When MoWCl6Br2 (space group Imm2, no. 44) is calculated with rVV10, the alloy formation enthalpy from the Immm parent compounds WCl3Br and MoCl3Br is -4.615 meV atom⁻¹.